Relaxed structures from a DFT study of Si on Hf's site near the interface of amorphous HfO2 on amorphous InGa3Zn2O8

They can include metastable forms and reference structures, such as a clean host or a free molecule. Learned potentials proposed many of the starting structures, and made any amorphous part.

A periodic cell (Ga30Hf39In10O160SiZn20), relaxed in r2SCAN:
260
Lattice="11 0 0 0 11 0 0 0 25.96" pbc="T T T"
Ga 0.837 4.842 0.153
O 0.702 1.359 0.393
O 4.5 6.175 0.462
Ga 1.741 9.365 0.568
O 4.285 0.099 0.672
O 10.245 5.829 0.927
O 0.364 8.14 0.908
O 3.395 8.599 0.881
Zn 4.798 1.976 0.994
In 9.785 2.431 1.132
O 7.609 9.901 1.194
Zn 7.261 0.795 1.64
O 1.835 5.519 1.602
O 7.09 5.729 1.747
Zn 6.919 7.891 1.693
In 9.708 9.742 1.789
Ga 4.462 9.78 2.035
O 1.034 10.395 1.968
Ga 1.452 1.29 2.149
O 3.181 2.078 2.198
O 6.288 2.503 2.232
In 3.522 6.827 2.228
Ga 0.543 6.77 2.265
O 8.849 7.737 2.304
O 0.6 3.028 2.386
O 9.303 0.811 2.468
Ga 8.871 5.638 2.496
O 8.972 3.733 2.613
Zn 5.941 4.39 2.645
Zn 2.592 3.878 2.686
O 5.207 8.083 2.852
O 5.78 10.999 2.96
O 1.78 7.841 3.104
O 4.2 4.973 3.294
O 10.59 5.833 3.534
O 3.365 10.192 3.484
Zn 4.117 1.025 3.674
Zn 7.754 2.683 3.701
Ga 1.562 9.636 3.7
Ga 0.089 4.072 3.86
O 10.241 9.584 3.939
O 1.173 0.757 4.079
O 8.194 6.017 4.29
In 10.097 0.713 4.493
O 1.853 4.291 4.541
In 8.982 7.94 4.477
Ga 6.719 10.623 4.461
Ga 5.366 7.864 4.703
O 7.046 8.868 4.745
O 6.496 3.666 4.836
O 8.013 0.974 4.933
O 3.47 6.927 4.908
O 10.2 2.943 5.023
Ga 3.414 5.089 5.122
O 3.703 1.979 5.238
Ga 7.199 5.19 5.533
O 1.589 9.294 5.564
O 5.894 6.442 5.714
O 5.865 0.242 5.973
In 1.925 1.256 5.996
Zn 5.077 2.939 6.107
Ga 2.737 8.03 6.151
O 9.709 7.88 6.442
O 4.55 8.696 6.37
O 10.802 0.298 6.543
Zn 10.991 9.29 6.666
Ga 7.446 1.071 6.782
Ga 10.435 3.374 6.792
O 4.06 4.535 6.795
Ga 4.733 10.384 7.114
O 7.932 5.151 7.239
O 1.051 2.636 7.302
O 10.521 5.12 7.303
O 3.018 0.015 7.384
Zn 5.644 7.239 7.405
O 6.326 2.358 7.507
O 9.089 2.287 7.574
Ga 9.108 6.591 7.606
O 1.998 7.442 7.727
O 8.315 10.724 7.776
Ga 9.934 0.597 8.206
O 7.396 7.619 8.236
Zn 0.909 5.872 8.287
O 5.784 10.42 8.608
In 7.7 3.595 8.672
Ga 4.202 4.664 8.737
O 0.372 9.817 8.656
O 4.53 6.649 8.874
Ga 7.437 9.399 8.852
Ga 2.183 10.334 8.89
Zn 1.76 2.657 9.013
Zn 5.443 1.565 9.149
O 3.765 2.868 9.121
O 10.189 6.887 9.208
Ga 2.84 7.386 9.45
O 6.006 4.616 9.553
O 2.357 5.458 9.594
O 3.452 9.177 9.568
O 1.93 0.772 9.964
O 9.9 0.99 10.038
Ga 10.71 8.679 10.013
O 7.161 2.037 10.066
O 8.935 9.319 10.129
In 6.315 6.628 10.181
O 8.858 4.15 10.444
O 6.411 8.823 10.473
O 1.329 7.827 10.604
Ga 9.55 5.862 10.684
Ga 4.859 9.896 10.668
O 4.819 0.718 10.755
O 1.142 3.138 10.764
Ga 8.291 0.918 11.002
Zn 0.478 0.435 11.146
In 3.292 1.997 11.207
O 8.139 6.848 11.186
Ga 1.847 4.809 11.412
Zn 7.218 3.46 11.549
O 3.545 4.023 11.687
O 10.968 5.308 11.698
Ga 7.939 8.796 11.686
O 5.078 6.672 11.869
O 0.08 9.592 11.861
In 10.271 3.132 12.032
O 7.666 10.674 12.203
O 4.517 9.375 12.385
O 8.348 2.09 12.489
Ga 4.74 5.05 12.538
Ga 1.134 8.03 12.501
O 10.983 1.28 12.828
O 2.106 6.311 12.823
O 2.812 0.933 12.932
O 6.244 4.111 12.987
Zn 5.684 8.054 13.187
O 1.287 3.708 13.345
O 10.588 7.394 13.419
O 7.589 8.239 13.382
Zn 10.382 10.397 13.475
Zn 3.452 10.212 13.64
O 9.711 4.176 13.832
Hf 0.25 5.504 13.888
Hf 7.41 0.789 14.087
Hf 1.565 1.929 14.116
O 2.11 8.605 14.064
O 4.305 5.227 14.386
Zn 8.928 7.456 14.532
O 5.726 2.011 14.719
Hf 3.183 6.912 14.717
O 8.924 10.662 14.725
O 4.926 7.926 14.971
Hf 5.746 4.002 15.066
O 0.541 10.781 15.061
O 8.464 2.116 15.341
O 6.13 10.598 15.271
O 1.668 5.658 15.377
O 3.03 2.417 15.52
O 3.303 10.557 15.539
O 7.342 5.035 15.624
O 10.085 5.925 15.637
O 0.392 2.187 15.77
Hf 9.149 4.061 15.837
Hf 9.942 0.831 16.106
Hf 4.607 0.965 16.125
O 7.97 7.865 16.157
Hf 1.573 9.446 16.175
Hf 6.176 8.838 16.424
O 2.718 7.66 16.612
O 0.01 8.085 16.72
O 5.411 3.928 17.054
O 10.966 4.1 17.09
Hf 0.699 6.181 17.101
Hf 1.831 2.967 17.176
O 10.134 10.363 17.495
O 5.955 1.195 17.617
O 5.499 7.16 17.566
Hf 9.148 8.469 17.75
O 8.452 4.249 17.759
Hf 6.861 5.596 17.831
O 9.536 1.82 17.884
O 3.503 1.851 17.915
O 4.947 9.691 17.906
O 7.504 9.674 17.891
O 2.156 10.074 17.919
O 2.191 4.801 18.029
Hf 3.706 8.042 18.451
O 1.055 1.754 18.59
O 8.259 6.823 18.698
Hf 5.279 2.811 18.829
Hf 10.066 3.632 18.935
O 10.769 5.746 18.939
O 1.675 7.494 19.002
Hf 10.104 0.403 19.246
Hf 6.423 10.914 19.204
Hf 2.707 0.467 19.341
O 6.102 4.725 19.456
O 10.158 8.426 19.55
O 3.835 6.38 19.662
O 6.929 2.07 19.808
O 4.648 0.889 20.012
Hf 1.796 5.607 19.953
O 3.301 9.374 20.108
O 8.38 10.793 20.094
O 0.8 10.777 20.203
O 0.763 3.871 20.338
O 8.894 4.516 20.344
O 9.88 2.058 20.463
O 4.218 3.386 20.491
Hf 9.494 6.501 20.475
Hf 0.989 8.761 20.527
O 6.147 9.724 20.885
O 2.403 1.547 21.172
Hf 4.747 5.285 21.197
Hf 7.596 3.238 21.296
O 0.434 6.797 21.295
O 8.079 7.68 21.314
Hf 0.591 2.24 21.522
O 2.674 5.602 21.788
Hf 8.107 9.628 21.773
O 5.322 7.154 21.915
Hf 4.425 8.998 21.888
O 10.277 9.467 21.93
O 6.647 4.884 22.023
Hf 4.228 1.952 22.079
O 2.304 8.471 22.179
O 6.231 2.13 22.539
O 9.156 5.776 22.578
O 4.295 10.879 22.617
O 8.712 2.761 22.933
Hf 7.23 6.692 22.943
O 4.245 3.97 22.955
O 0.53 3.442 23.106
Hf 1.674 6.809 23.122
O 0.421 0.928 23.248
O 7.027 8.737 23.359
O 8.633 10.697 23.486
Hf 10.645 10.142 23.748
Hf 9.706 4.304 23.81
O 0.319 8.206 23.993
O 3.215 1.632 24.063
O 4.358 8.748 24.127
O 5.708 6.188 24.385
O 3.209 6.569 24.413
Hf 7.093 2.272 24.454
O 0.306 5.796 24.506
Hf 3.915 10.722 24.642
Hf 1.328 2.149 24.66
O 6.116 0.32 24.753
Hf 4.136 4.604 24.796
O 8.305 6.883 24.835
O 7.969 4.118 24.899
O 1.885 10.273 24.941
Hf 7.402 9.821 25.061
Si 4.707 7.402 25.179
O 2.343 3.875 25.41
Hf 10.14 7.352 25.393
O 5.432 3.149 25.459
O 10.665 3.478 25.507
O 9.568 9.439 25.489
Zn 7.093 5.573 25.812
O 8.23 1.486 25.93
O 5.981 8.31 25.924

A periodic cell (Ga30Hf39In10O160SiZn20), relaxed in HSE06:
260
Lattice="11 0 0 0 11 0 0 0 25.96" pbc="T T T"
Ga 0.83 4.862 0.139
O 0.697 1.379 0.404
O 4.481 6.209 0.445
Ga 1.727 9.393 0.584
O 4.294 0.122 0.671
O 10.243 5.856 0.917
O 0.351 8.168 0.914
O 3.381 8.643 0.901
Zn 4.784 2.003 0.997
In 9.781 2.454 1.138
O 7.611 9.916 1.18
Zn 7.259 0.813 1.625
O 1.827 5.541 1.584
O 7.089 5.746 1.747
Zn 6.905 7.906 1.695
In 9.685 9.756 1.8
Ga 4.451 9.81 2.041
O 1.022 10.416 1.989
Ga 1.436 1.311 2.162
O 3.164 2.098 2.204
O 6.274 2.523 2.238
In 3.513 6.857 2.203
Ga 0.538 6.784 2.256
O 8.836 7.756 2.315
O 0.588 3.04 2.395
O 9.299 0.832 2.466
Ga 8.867 5.662 2.506
O 8.965 3.757 2.608
Zn 2.577 3.905 2.681
Zn 5.93 4.415 2.653
O 5.188 8.105 2.852
O 5.775 0.018 2.96
O 1.78 7.853 3.091
O 4.182 5.013 3.283
O 10.589 5.841 3.516
O 3.361 10.221 3.49
Zn 4.106 1.055 3.675
Zn 7.744 2.705 3.698
Ga 1.575 9.647 3.696
Ga 0.081 4.087 3.861
O 10.183 9.612 3.939
O 1.157 0.777 4.097
O 8.205 6.041 4.302
In 10.085 0.725 4.492
O 1.846 4.316 4.536
In 8.947 7.974 4.483
Ga 6.707 10.648 4.46
Ga 5.343 7.884 4.7
O 7.02 8.893 4.735
O 6.491 3.705 4.83
O 8.003 0.991 4.935
O 3.463 6.954 4.918
O 10.2 2.961 5.026
Ga 3.398 5.123 5.11
O 3.697 1.988 5.254
Ga 7.195 5.223 5.535
O 1.56 9.289 5.547
O 5.893 6.473 5.71
O 5.854 0.26 5.971
In 1.915 1.287 5.995
Zn 5.07 2.974 6.105
Ga 2.725 8.056 6.152
O 9.685 7.9 6.439
O 4.533 8.722 6.364
O 10.772 0.314 6.547
Zn 10.973 9.312 6.667
Ga 7.424 1.089 6.777
Ga 10.426 3.395 6.792
O 4.047 4.567 6.782
Ga 4.718 10.407 7.107
O 7.931 5.17 7.237
O 1.03 2.636 7.307
O 10.517 5.137 7.301
O 2.997 0.022 7.369
Zn 5.633 7.266 7.402
O 6.321 2.38 7.506
O 9.075 2.322 7.577
Ga 9.103 6.608 7.603
O 1.997 7.46 7.723
O 8.289 10.757 7.78
Ga 9.902 0.637 8.192
O 7.381 7.642 8.233
Zn 0.896 5.907 8.284
O 5.768 10.434 8.597
In 7.685 3.621 8.675
Ga 4.197 4.695 8.723
O 0.38 9.821 8.658
Ga 7.424 9.416 8.845
O 4.517 6.677 8.876
Ga 2.175 10.359 8.887
Zn 1.764 2.675 9.013
O 3.759 2.905 9.123
Zn 5.441 1.597 9.155
O 10.175 6.899 9.208
Ga 2.828 7.409 9.444
O 5.997 4.659 9.517
O 2.35 5.479 9.589
O 3.432 9.2 9.574
O 1.927 0.795 9.963
O 9.883 0.995 10.023
Ga 10.705 8.695 10.007
O 7.151 2.076 10.077
O 8.928 9.329 10.118
In 6.302 6.651 10.178
O 8.846 4.173 10.441
O 6.401 8.847 10.464
O 1.319 7.834 10.603
O 4.798 0.735 10.74
Ga 9.538 5.877 10.685
Ga 4.847 9.916 10.661
O 1.127 3.162 10.764
Ga 8.286 0.956 10.998
Zn 0.46 0.45 11.127
In 3.287 2.015 11.202
O 8.125 6.868 11.165
Ga 1.839 4.831 11.396
Zn 7.254 3.492 11.578
O 3.526 4.031 11.695
O 10.956 5.324 11.7
Ga 7.929 8.826 11.664
O 0.078 9.602 11.849
O 5.089 6.665 11.872
In 10.293 3.15 12.054
O 7.662 10.709 12.192
O 4.516 9.392 12.374
O 8.38 2.11 12.487
Ga 4.729 5.051 12.54
Ga 1.127 8.037 12.495
O 0.011 1.294 12.826
O 2.096 6.321 12.818
O 2.833 0.966 12.933
O 6.221 4.103 12.996
Zn 5.682 8.069 13.175
O 1.275 3.72 13.356
O 10.59 7.407 13.421
O 7.588 8.269 13.353
Zn 10.406 10.421 13.471
Zn 3.446 10.225 13.627
O 9.708 4.196 13.832
Hf 0.25 5.519 13.887
Hf 7.421 0.796 14.091
Hf 1.584 1.946 14.118
O 2.111 8.612 14.053
O 4.3 5.239 14.384
Zn 8.923 7.498 14.511
O 5.743 2.019 14.736
Hf 3.184 6.926 14.712
O 8.935 10.678 14.716
O 4.931 7.93 14.963
Hf 5.728 4.007 15.076
O 0.539 10.771 15.071
O 8.49 2.121 15.34
O 6.139 10.608 15.274
O 1.668 5.684 15.371
O 3.051 2.437 15.522
O 3.301 10.575 15.53
O 7.327 5.031 15.633
O 10.092 5.925 15.639
O 0.429 2.167 15.781
Hf 9.141 4.076 15.833
Hf 9.954 0.832 16.107
Hf 4.615 0.964 16.126
O 7.983 7.889 16.145
Hf 1.586 9.444 16.176
Hf 6.179 8.836 16.424
O 2.734 7.674 16.605
O 0.018 8.086 16.73
O 5.414 3.934 17.069
O 10.964 4.091 17.081
Hf 0.689 6.171 17.094
Hf 1.839 2.962 17.179
O 10.117 10.364 17.497
O 5.954 1.192 17.624
O 5.512 7.157 17.564
Hf 9.148 8.468 17.749
O 8.457 4.25 17.756
Hf 6.857 5.581 17.841
O 3.508 1.849 17.911
O 9.553 1.82 17.886
O 4.949 9.684 17.9
O 7.496 9.661 17.896
O 2.167 10.071 17.917
O 2.178 4.804 18.019
Hf 3.709 8.039 18.45
O 1.069 1.747 18.59
O 8.264 6.818 18.69
Hf 5.279 2.8 18.837
Hf 10.071 3.63 18.933
O 10.773 5.74 18.939
O 1.684 7.492 19.004
Hf 10.11 0.405 19.246
Hf 6.422 10.908 19.203
Hf 2.705 0.465 19.338
O 6.116 4.704 19.471
O 3.836 6.364 19.649
O 10.159 8.416 19.55
O 6.923 2.063 19.819
Hf 1.794 5.608 19.944
O 4.645 0.89 20.008
O 3.315 9.366 20.104
O 8.383 10.79 20.085
O 0.807 10.767 20.191
O 0.766 3.87 20.334
O 8.899 4.509 20.342
O 9.902 2.052 20.458
O 4.223 3.384 20.497
Hf 9.492 6.499 20.466
Hf 0.987 8.756 20.521
O 6.151 9.732 20.887
O 2.403 1.545 21.173
Hf 4.735 5.288 21.2
Hf 7.57 3.261 21.291
O 0.435 6.799 21.29
O 8.085 7.683 21.312
Hf 0.598 2.246 21.525
O 2.67 5.611 21.778
Hf 8.111 9.63 21.765
O 5.315 7.161 21.906
Hf 4.429 9.006 21.887
O 10.282 9.475 21.926
O 6.632 4.901 22.027
Hf 4.225 1.952 22.082
O 2.303 8.476 22.169
O 6.222 2.15 22.545
O 9.147 5.778 22.569
O 4.293 10.882 22.626
O 8.694 2.781 22.922
O 4.228 3.973 22.95
Hf 7.227 6.702 22.935
O 0.523 3.443 23.11
Hf 1.671 6.822 23.112
O 0.418 0.937 23.256
O 7.019 8.746 23.341
O 8.636 10.686 23.481
Hf 10.644 10.148 23.743
Hf 9.702 4.31 23.801
O 0.328 8.22 23.997
O 3.208 1.635 24.066
O 4.351 8.753 24.13
O 5.711 6.193 24.382
O 3.216 6.567 24.387
Hf 7.083 2.296 24.456
O 0.3 5.812 24.496
Hf 1.323 2.159 24.669
Hf 3.914 10.731 24.65
O 6.129 0.328 24.754
Hf 4.125 4.621 24.781
O 8.309 6.91 24.822
O 7.968 4.138 24.885
Hf 7.402 9.816 25.049
O 1.888 10.293 24.959
Si 4.718 7.407 25.16
O 2.336 3.888 25.404
Hf 10.142 7.37 25.392
O 5.424 3.173 25.456
O 10.661 3.494 25.509
O 9.567 9.449 25.486
Zn 7.111 5.592 25.809
O 8.226 1.536 25.938
O 5.984 8.312 25.91

A periodic cell (Ga30Hf39In10O160SiZn20), relaxed in HSE06:
260
Lattice="11 0 0 0 11 0 0 0 25.96" pbc="T T T"
Ga 0.803 4.864 0.119
O 0.68 1.352 0.378
Ga 1.851 9.235 0.524
O 3.471 8.196 0.551
O 4.278 10.938 0.69
O 4.542 5.35 0.791
O 10.22 5.844 0.877
O 0.369 8.138 0.892
Zn 4.789 1.894 0.967
In 9.805 2.441 1.139
O 7.594 9.875 1.175
Zn 7.329 0.811 1.62
O 1.801 5.482 1.584
O 7.152 5.806 1.692
Zn 6.958 7.887 1.661
In 9.705 9.718 1.786
O 1.245 10.337 1.929
Ga 1.471 1.248 2.112
Zn 5.732 4.456 2.124
Ga 4.668 9.78 2.09
O 3.199 2.03 2.176
O 6.251 2.556 2.165
In 3.575 6.665 2.171
Ga 0.584 6.778 2.246
O 8.88 7.741 2.304
O 9.352 0.781 2.409
O 0.619 2.985 2.395
Ga 8.888 5.646 2.489
O 8.973 3.74 2.594
Zn 2.627 3.839 2.712
O 5.189 8.039 2.788
O 1.925 7.849 2.944
O 5.872 0.049 2.958
O 4.216 4.924 3.4
O 10.623 5.829 3.487
O 3.521 10.138 3.514
Zn 7.608 2.836 3.628
Zn 4.127 1.029 3.691
Ga 1.718 9.622 3.657
Ga 0.119 4.067 3.848
O 10.161 9.595 3.91
O 1.204 0.691 4.054
O 8.227 5.996 4.298
In 10.104 0.712 4.453
O 1.857 4.29 4.549
In 8.94 7.948 4.472
Ga 6.761 10.628 4.487
Ga 5.315 7.839 4.683
O 6.99 8.848 4.68
O 8.046 0.945 4.929
O 3.465 6.93 4.929
O 10.268 2.919 5.012
O 6.615 3.548 5.077
Ga 3.421 5.087 5.143
O 3.69 1.958 5.262
Ga 7.206 5.183 5.538
O 1.568 9.217 5.484
O 5.902 6.439 5.695
O 5.872 0.253 5.968
In 1.897 1.263 5.985
Zn 5.061 2.927 6.157
Ga 2.744 8.035 6.172
O 9.685 7.891 6.425
O 4.549 8.701 6.364
O 10.794 0.294 6.522
Zn 10.986 9.298 6.62
Ga 7.461 1.126 6.752
Ga 10.438 3.378 6.777
O 4.045 4.535 6.82
Ga 4.733 10.394 7.096
O 1.029 2.605 7.316
O 10.529 5.121 7.287
O 7.929 5.183 7.265
O 2.991 10.976 7.344
Zn 5.65 7.237 7.392
O 6.312 2.329 7.568
O 9.076 2.307 7.556
Ga 9.107 6.605 7.602
O 1.995 7.454 7.734
O 8.288 10.756 7.775
Ga 9.914 0.609 8.178
O 7.382 7.647 8.233
Zn 0.899 5.888 8.286
O 0.376 9.815 8.641
O 5.754 10.408 8.607
In 7.683 3.609 8.675
Ga 4.205 4.678 8.75
Ga 7.426 9.419 8.844
O 4.524 6.664 8.875
Ga 2.176 10.344 8.879
Zn 1.765 2.664 9.018
Zn 5.465 1.547 9.182
O 3.757 2.891 9.153
O 10.179 6.889 9.201
O 6.003 4.647 9.549
Ga 2.83 7.395 9.453
O 2.349 5.475 9.605
O 3.425 9.186 9.585
O 1.939 0.78 9.958
O 9.892 0.986 10.012
Ga 10.706 8.691 9.997
O 7.166 2.071 10.1
O 8.932 9.32 10.119
In 6.307 6.651 10.178
O 8.854 4.166 10.445
O 6.407 8.843 10.476
O 1.309 7.83 10.608
Ga 9.54 5.872 10.681
Ga 4.843 9.897 10.665
O 4.809 0.717 10.771
O 1.122 3.155 10.766
Ga 8.306 0.951 11.006
Zn 0.466 0.452 11.121
In 3.295 2.008 11.203
O 8.131 6.864 11.169
Ga 1.835 4.817 11.411
Zn 7.244 3.49 11.576
O 3.524 4.025 11.714
O 10.955 5.326 11.708
Ga 7.935 8.819 11.67
O 5.088 6.663 11.872
O 0.079 9.606 11.857
In 10.283 3.16 12.055
O 7.686 10.703 12.2
O 4.501 9.374 12.378
O 8.374 2.111 12.5
Ga 4.73 5.052 12.544
Ga 1.115 8.04 12.5
O 10.998 1.299 12.816
O 2.092 6.326 12.833
O 2.819 0.967 12.934
O 6.231 4.118 13.006
Zn 5.678 8.063 13.18
O 1.268 3.725 13.353
O 10.582 7.407 13.432
O 7.583 8.262 13.361
Zn 10.394 10.434 13.467
Zn 3.434 10.226 13.62
O 9.705 4.2 13.849
Hf 0.246 5.523 13.896
Hf 7.415 0.807 14.089
Hf 1.562 1.946 14.115
O 2.095 8.615 14.067
O 4.303 5.244 14.393
Zn 8.912 7.487 14.523
O 5.728 2.034 14.739
Hf 3.173 6.926 14.718
O 8.93 10.691 14.72
O 4.922 7.931 14.971
Hf 5.743 4.023 15.078
O 0.542 10.809 15.071
O 8.468 2.132 15.347
O 6.128 10.615 15.268
O 1.663 5.681 15.387
O 3.022 2.433 15.521
O 3.294 10.572 15.525
O 7.34 5.039 15.648
O 10.09 5.931 15.653
O 0.389 2.219 15.767
Hf 9.15 4.076 15.851
Hf 9.944 0.852 16.105
Hf 4.598 0.971 16.116
O 7.971 7.886 16.162
Hf 1.575 9.458 16.169
Hf 6.167 8.847 16.422
O 2.716 7.679 16.616
O 0.005 8.101 16.74
O 5.413 3.979 17.082
O 10.96 4.115 17.112
Hf 0.685 6.19 17.109
Hf 1.824 2.985 17.174
O 10.108 10.379 17.492
O 5.947 1.221 17.602
O 5.502 7.174 17.583
O 8.456 4.277 17.781
Hf 9.137 8.483 17.756
O 9.546 1.847 17.88
O 3.499 1.875 17.901
Hf 6.853 5.597 17.86
O 4.936 9.703 17.888
O 7.49 9.686 17.886
O 2.156 10.087 17.909
O 2.171 4.826 18.035
Hf 3.698 8.053 18.449
O 1.062 1.75 18.573
O 8.251 6.842 18.72
Hf 5.268 2.821 18.824
Hf 10.063 3.659 18.954
O 10.765 5.766 18.967
O 1.671 7.512 19.022
Hf 10.107 0.427 19.232
Hf 6.423 10.944 19.18
Hf 2.701 0.485 19.325
O 6.149 4.702 19.511
O 10.14 8.434 19.568
O 3.821 6.385 19.672
O 6.921 2.089 19.799
O 4.644 0.922 19.975
Hf 1.784 5.626 19.961
O 3.301 9.399 20.094
O 8.381 10.813 20.081
O 0.795 10.789 20.196
O 0.772 3.877 20.335
O 9.903 2.068 20.443
O 8.913 4.54 20.393
O 4.2 3.425 20.477
Hf 9.474 6.533 20.499
Hf 0.97 8.777 20.534
O 6.146 9.752 20.848
O 2.402 1.566 21.153
Hf 4.708 5.308 21.238
Hf 7.513 3.317 21.272
O 0.419 6.814 21.324
O 8.05 7.708 21.346
Hf 0.591 2.243 21.509
O 2.655 5.635 21.817
Hf 4.433 9.071 21.846
Hf 8.095 9.66 21.757
O 5.271 7.191 21.936
O 10.265 9.483 21.938
Hf 4.208 2.026 22.068
O 6.599 4.955 22.075
O 2.288 8.488 22.163
O 6.214 2.158 22.513
O 9.096 5.848 22.641
O 4.291 10.952 22.58
O 8.661 2.807 22.888
O 4.239 3.989 22.95
Hf 7.15 6.769 22.968
O 0.476 3.443 23.087
Hf 1.671 6.847 23.134
O 0.421 0.928 23.247
O 6.918 8.819 23.303
O 8.625 10.678 23.497
Hf 9.665 4.315 23.776
Hf 10.636 10.155 23.753
O 0.325 8.234 24.012
O 4.287 8.858 24.015
O 3.163 1.665 24.052
Hf 7.072 2.284 24.434
O 0.272 5.822 24.474
O 5.571 6.318 24.532
O 3.182 6.598 24.549
Hf 3.918 10.825 24.597
Hf 1.275 2.189 24.653
O 6.121 0.316 24.761
O 7.907 4.189 24.847
Hf 4.128 4.605 24.867
O 8.219 7.101 24.853
Hf 7.395 9.789 25.047
O 1.959 10.248 24.967
Si 4.528 7.651 25.13
O 2.281 3.902 25.338
O 5.386 3.017 25.374
Hf 10.119 7.37 25.388
O 10.626 3.493 25.488
O 9.582 9.472 25.508
Zn 7.083 5.671 25.761
O 8.226 1.555 25.93
O 5.878 8.379 25.927
